{"formula": "amorphous Te-Ge-As-Sb (29 at.% Ge, 22 at.% As and 19 at.% Sb, balance Te)", "xc": "r2SCAN+rVV10", "remark": "a learned potential made the glass", "harmonic vibrational heat capacity per unit mass at 500 K [J g⁻¹ K⁻¹]": 0.249, "harmonic vibrational heat capacity per unit mass at 600 K [J g⁻¹ K⁻¹]": 0.250}
{"formula": "amorphous Zr-P-Ir-Si (25 at.% P, 14 at.% Ir and 5 at.% Si, balance Zr)", "xc": "r2SCAN", "remark": "a learned potential made the glass", "harmonic vibrational heat capacity per unit mass at 100 K [J g⁻¹ K⁻¹]": 0.168, "harmonic vibrational heat capacity per unit mass at 150 K [J g⁻¹ K⁻¹]": 0.216, "harmonic vibrational heat capacity per unit mass at 200 K [J g⁻¹ K⁻¹]": 0.241, "harmonic vibrational heat capacity per unit mass at 250 K [J g⁻¹ K⁻¹]": 0.256, "harmonic vibrational heat capacity per unit mass at 300 K [J g⁻¹ K⁻¹]": 0.264, "harmonic vibrational heat capacity per unit mass at 400 K [J g⁻¹ K⁻¹]": 0.273}
{"formula": "amorphous Nb70Si22Ta8 oxide", "xc": "r2SCAN+rVV10", "remark": "a learned potential made the glass; the cells have voids", "harmonic vibrational heat capacity per unit mass at 100 K [J g⁻¹ K⁻¹]": 0.197, "harmonic vibrational heat capacity per unit mass at 150 K [J g⁻¹ K⁻¹]": 0.298, "harmonic vibrational heat capacity per unit mass at 200 K [J g⁻¹ K⁻¹]": 0.377, "harmonic vibrational heat capacity per unit mass at 250 K [J g⁻¹ K⁻¹]": 0.437, "harmonic vibrational heat capacity per unit mass at 300 K [J g⁻¹ K⁻¹]": 0.484, "harmonic vibrational heat capacity per unit mass at 400 K [J g⁻¹ K⁻¹]": 0.548}
{"formula": "amorphous HfLaON (29 at.% Hf, 10.2 at.% La, 35.9 at.% O and 24.9 at.% N)", "xc": "r2SCAN+rVV10", "remark": "a learned potential made the glass", "harmonic vibrational heat capacity per unit mass at 100 K [J g⁻¹ K⁻¹]": 0.121, "harmonic vibrational heat capacity per unit mass at 150 K [J g⁻¹ K⁻¹]": 0.172, "harmonic vibrational heat capacity per unit mass at 200 K [J g⁻¹ K⁻¹]": 0.210, "harmonic vibrational heat capacity per unit mass at 250 K [J g⁻¹ K⁻¹]": 0.239, "harmonic vibrational heat capacity per unit mass at 300 K [J g⁻¹ K⁻¹]": 0.259, "harmonic vibrational heat capacity per unit mass at 400 K [J g⁻¹ K⁻¹]": 0.286}
{"formula": "amorphous IGTO (Sn:In:Ga = 42:31:27)", "xc": "r2SCAN+rVV10", "remark": "a learned potential made the glass", "harmonic vibrational heat capacity per unit mass at 500 K [J g⁻¹ K⁻¹]": 0.459, "harmonic vibrational heat capacity per unit mass at 600 K [J g⁻¹ K⁻¹]": 0.474}
{"formula": "amorphous Ta-N (34 at.% N, balance Ta)", "xc": "r2SCAN", "remark": "a learned potential made the glass; some cells are partly ordered", "harmonic vibrational heat capacity per unit mass at 100 K [J g⁻¹ K⁻¹]": 0.102, "harmonic vibrational heat capacity per unit mass at 150 K [J g⁻¹ K⁻¹]": 0.129, "harmonic vibrational heat capacity per unit mass at 200 K [J g⁻¹ K⁻¹]": 0.148, "harmonic vibrational heat capacity per unit mass at 250 K [J g⁻¹ K⁻¹]": 0.160, "harmonic vibrational heat capacity per unit mass at 300 K [J g⁻¹ K⁻¹]": 0.170, "harmonic vibrational heat capacity per unit mass at 400 K [J g⁻¹ K⁻¹]": 0.181}
{"formula": "amorphous Fe-B-W (12 at.% B and 10 at.% W, balance Fe)", "xc": "r2SCAN", "remark": "a learned potential made the glass", "harmonic vibrational heat capacity per unit mass at 100 K [J g⁻¹ K⁻¹]": 0.194, "harmonic vibrational heat capacity per unit mass at 150 K [J g⁻¹ K⁻¹]": 0.267, "harmonic vibrational heat capacity per unit mass at 200 K [J g⁻¹ K⁻¹]": 0.308, "harmonic vibrational heat capacity per unit mass at 250 K [J g⁻¹ K⁻¹]": 0.333, "harmonic vibrational heat capacity per unit mass at 300 K [J g⁻¹ K⁻¹]": 0.349, "harmonic vibrational heat capacity per unit mass at 400 K [J g⁻¹ K⁻¹]": 0.367}
{"formula": "amorphous W-Zr (32 at.% Zr, balance W)", "xc": "r2SCAN", "remark": "a learned potential made the glass", "harmonic vibrational heat capacity per unit mass at 100 K [J g⁻¹ K⁻¹]": 0.117, "harmonic vibrational heat capacity per unit mass at 150 K [J g⁻¹ K⁻¹]": 0.139, "harmonic vibrational heat capacity per unit mass at 200 K [J g⁻¹ K⁻¹]": 0.148, "harmonic vibrational heat capacity per unit mass at 250 K [J g⁻¹ K⁻¹]": 0.153, "harmonic vibrational heat capacity per unit mass at 300 K [J g⁻¹ K⁻¹]": 0.155, "harmonic vibrational heat capacity per unit mass at 400 K [J g⁻¹ K⁻¹]": 0.158}
{"formula": "amorphous Co73Nb14Fe13", "xc": "r2SCAN", "remark": "a learned potential made the glass", "harmonic vibrational heat capacity per unit mass at 100 K [J g⁻¹ K⁻¹]": 0.222, "harmonic vibrational heat capacity per unit mass at 150 K [J g⁻¹ K⁻¹]": 0.296, "harmonic vibrational heat capacity per unit mass at 200 K [J g⁻¹ K⁻¹]": 0.333, "harmonic vibrational heat capacity per unit mass at 250 K [J g⁻¹ K⁻¹]": 0.353, "harmonic vibrational heat capacity per unit mass at 300 K [J g⁻¹ K⁻¹]": 0.364, "harmonic vibrational heat capacity per unit mass at 400 K [J g⁻¹ K⁻¹]": 0.377}
{"formula": "amorphous IWO (In:W = 88:12)", "xc": "r2SCAN+rVV10", "remark": "a learned potential made the glass", "harmonic vibrational heat capacity per unit mass at 100 K [J g⁻¹ K⁻¹]": 0.162, "harmonic vibrational heat capacity per unit mass at 150 K [J g⁻¹ K⁻¹]": 0.231, "harmonic vibrational heat capacity per unit mass at 200 K [J g⁻¹ K⁻¹]": 0.284, "harmonic vibrational heat capacity per unit mass at 250 K [J g⁻¹ K⁻¹]": 0.322, "harmonic vibrational heat capacity per unit mass at 300 K [J g⁻¹ K⁻¹]": 0.349, "harmonic vibrational heat capacity per unit mass at 400 K [J g⁻¹ K⁻¹]": 0.384}
{"formula": "amorphous Ti-doped SiO2 (14 cation % Ti)", "xc": "r2SCAN+rVV10", "remark": "a learned potential made the glass; the cells have voids", "harmonic vibrational heat capacity per unit mass at 500 K [J g⁻¹ K⁻¹]": 0.941, "harmonic vibrational heat capacity per unit mass at 600 K [J g⁻¹ K⁻¹]": 1.00}
{"formula": "amorphous Si69Al20Zr11 oxide", "xc": "r2SCAN+rVV10", "remark": "a learned potential made the glass", "harmonic vibrational heat capacity per unit mass at 500 K [J g⁻¹ K⁻¹]": 0.888, "harmonic vibrational heat capacity per unit mass at 600 K [J g⁻¹ K⁻¹]": 0.942}
{"formula": "amorphous AlBaBON (18.6 at.% Al, 15 at.% Ba, 10.6 at.% B, 49.6 at.% O and 6.1 at.% N)", "xc": "r2SCAN+rVV10", "remark": "a learned potential made the glass", "harmonic vibrational heat capacity per unit mass at 100 K [J g⁻¹ K⁻¹]": 0.219, "harmonic vibrational heat capacity per unit mass at 150 K [J g⁻¹ K⁻¹]": 0.304, "harmonic vibrational heat capacity per unit mass at 200 K [J g⁻¹ K⁻¹]": 0.373, "harmonic vibrational heat capacity per unit mass at 250 K [J g⁻¹ K⁻¹]": 0.429, "harmonic vibrational heat capacity per unit mass at 300 K [J g⁻¹ K⁻¹]": 0.474, "harmonic vibrational heat capacity per unit mass at 400 K [J g⁻¹ K⁻¹]": 0.539}
{"formula": "amorphous HfZrMgSrON (16.7 at.% Hf, 12.4 at.% Zr, 4.4 at.% Mg, 2.9 at.% Sr, 59.8 at.% O and 3.8 at.% N)", "xc": "r2SCAN+rVV10", "remark": "a learned potential made the glass", "harmonic vibrational heat capacity per unit mass at 100 K [J g⁻¹ K⁻¹]": 0.142, "harmonic vibrational heat capacity per unit mass at 150 K [J g⁻¹ K⁻¹]": 0.216, "harmonic vibrational heat capacity per unit mass at 200 K [J g⁻¹ K⁻¹]": 0.274, "harmonic vibrational heat capacity per unit mass at 250 K [J g⁻¹ K⁻¹]": 0.316, "harmonic vibrational heat capacity per unit mass at 300 K [J g⁻¹ K⁻¹]": 0.347, "harmonic vibrational heat capacity per unit mass at 400 K [J g⁻¹ K⁻¹]": 0.386}
{"formula": "amorphous Te-Se-As (30 at.% Se and 11 at.% As, balance Te)", "xc": "r2SCAN+rVV10", "remark": "a learned potential made the glass", "harmonic vibrational heat capacity per unit mass at 100 K [J g⁻¹ K⁻¹]": 0.187, "harmonic vibrational heat capacity per unit mass at 150 K [J g⁻¹ K⁻¹]": 0.209, "harmonic vibrational heat capacity per unit mass at 200 K [J g⁻¹ K⁻¹]": 0.218, "harmonic vibrational heat capacity per unit mass at 250 K [J g⁻¹ K⁻¹]": 0.223, "harmonic vibrational heat capacity per unit mass at 300 K [J g⁻¹ K⁻¹]": 0.226, "harmonic vibrational heat capacity per unit mass at 400 K [J g⁻¹ K⁻¹]": 0.229}
{"formula": "amorphous W-B-Ta (26 at.% B and 24 at.% Ta, balance W)", "xc": "r2SCAN", "remark": "a learned potential made the glass", "harmonic vibrational heat capacity per unit mass at 100 K [J g⁻¹ K⁻¹]": 0.0991, "harmonic vibrational heat capacity per unit mass at 150 K [J g⁻¹ K⁻¹]": 0.123, "harmonic vibrational heat capacity per unit mass at 200 K [J g⁻¹ K⁻¹]": 0.138, "harmonic vibrational heat capacity per unit mass at 250 K [J g⁻¹ K⁻¹]": 0.149, "harmonic vibrational heat capacity per unit mass at 300 K [J g⁻¹ K⁻¹]": 0.156, "harmonic vibrational heat capacity per unit mass at 400 K [J g⁻¹ K⁻¹]": 0.165}